DFT results

Crystal & Symmetry & System & Functional & Mean density of states in a window of roughly ±0.4 eV centred on E$_{F}$ [states/eV per atom] \\
\hline
Ta$_{3}$W$_{4}$Cr & P4/mmm & - & HSE06 & 0.479 \\
Sr$_{2}$Pd$_{4}$P$_{3}$Sb & P$\bar{4}$m2 & Pb$_{\mathrm{Sb}}$ defect, 1 of 4 replaced & HISS & 0.378 \\